ZnIn2S4, sheet, +1.2% biaxial strain in its plane | PBE (remark: doubtful) | work function 4.5 eV
PdCr2RuP4 (space group P-3m1), -2.4% biaxial strain in the (0001) plane | MACE-MPA-0 (machine-learned potential) | volume per atom 13 Å3/atom
BeCu₃O₄ (space group Cm) | PBE | E_f -1.0 eV/atom
HfCoNiSi2 (space group I-4m2), -1.6% biaxial strain in the (001) plane | PBEsol | volume per atom 13 Å3/atom
SnSi₅Ge₆ (space group Pmm2), ε_[010] = +1.5%, uniaxial | SevenNet-0 (machine-learned potential) | volume per atom 23 Å3/atom
Mg₇MnAs₄ (space group P4̄2m) | MACE-MPA-0 (machine-learned potential) (remark: without LO-TO splitting) | top zone-centre optical mode 346 cm⁻¹
GaAlN2 (space group P4/mmm) | MACE-MPA-0 (machine-learned potential) (remark: without LO-TO splitting) | top zone-centre optical mode 626 cm⁻¹
monoclinic caustic soda, ε_[100] = -2%, uniaxial | PBE | lowest optical phonon frequency at Γ (imaginary shown as negative) -138.1 cm⁻¹ | ⟨ε_∞⟩ 2.336 | orientationally averaged refractive index in the long-wavelength limit 1.528; vs experimental value: unstrained NaOH (orthorhombic, Cmcm): refractive index 1.472 (at 589 nm, greatest principal value)
RhIrAl₂ (space group P4/mmm) | LDA | near-Fermi-level density of states (DOS, window half-width ≈ 0.2 eV) 0.267 states/eV per atom | ⟨v_F⟩ 4.574 10⁵ m/s
Li₄Ag₂ZnGe (space group R3m) | PBEsol | near-Fermi-level density of states (DOS, window half-width ≈ 0.2 eV) 0.255 states/eV per atom
CaTi₄S₈ (space group R3̄m), ε_[112̄0] = +2%, uniaxial | PET-OMat-S (machine-learned potential) | volume per atom 22 Å3/atom
SnHfSi₂O₈ (space group Imm2) | SevenNet-0+D3(BJ) (machine-learned potential) | volume per atom 10 Å3/atom
TiSiN₂O (space group Cc), ε_[001] = -1%, uniaxial | HSEsol | calculated VBM–CBM gap 3.8 eV
ordered GeS₁.₅Se₀.₅ (space group P3m1) | PBE+D3(BJ) | E_f -0.3 eV/atom
Sr₂H₃I (space group P3̄m1), +2% uniaxial deformation along [11̄00], cell otherwise fixed | LDA (remark: doubtful) | CBM effective mass 0.71 m₀
ordered ZnSe₀.₂₅Te₀.₇₅ (space group R3m), ε_[0001] = +1.5%, uniaxial | PET-MAD-S 1.6 (machine-learned potential) | volume per atom 27 Å3/atom
TiTaAl₆ (space group Cmmm), biaxially strained by -3% in the (010) plane | LAK | near-Fermi-level density of states (DOS, window half-width ≈ 0.2 eV) 0.227 states/eV per atom
Ba₂TiOF₆ (space group Cc) | PBEsol (remark: doubtful) | CBM effective mass 5.95 m₀
WVS2Se2 (space group P3m1), +1% biaxial strain in the (0001) plane | PBE+D3(BJ) | volume per atom 18 Å3/atom
CsGaOSe (space group Pmm2), under an applied pressure of 4 GPa | PBEsol | near-Fermi-level density of states (DOS, window half-width ≈ 0.2 eV) 0.229 states/eV per atom | ⟨v_F⟩ 3.718 10⁵ m/s
molybdenum diarsenide (space group C2/m), [001], [010] shear strain component = +3.6% | r²SCAN | mean distance to the closest neighbouring atom 2.537 Å | shortest As nearest-neighbour distance 2.438 Å | longest As bond length in the first coordination shell 2.963 Å
InGaAl2N4 (space group P3m1) | revPBE | calculated direct band gap 1.130 eV
ordered CdS₀.₇₅Se₀.₂₅ (space group P4̄3m), ε_[110] = +1%, uniaxial | Stillinger-Weber (force field) | volume per atom 26 Å3/atom
BiSbTe₃, 2D sheet | PBE0@PBE | calculated direct band gap 1.977 eV